compound & system & method & remark & quadrupole coupling C_Q of ¹⁷O [MHz] \\
\hline
amorphous InGaZnO$_4$ cooled from the melt at 3 K/ps & O atom (bonded to 1 In and 3 Zn; 3.53 Å from the defect) at an O vacancy (charge +2; the missing O was bonded to 2 In, 1 Ga and 1 Zn; nearest metals In at 2.0 Å, Zn at 2.1 Å, Ga at 2.3 Å, In at 2.8 Å and In at 2.8 Å) & HSE06 on r2SCAN geometries & such values missed their lab check; a learned potential made the glass; includes a lasting rearrangement of the glass & -2.95 \\